First-principles data

Within PET-OMat-S (machine-learned potential), ordered Al0.625In0.375Se in Cm, No. 8 (remark: doubtful: it includes the strain energy of another functional's geometry) is found to have an energy of mixing from InSe and AlSe in the P63/mmc structure of -4.673 meV/atom.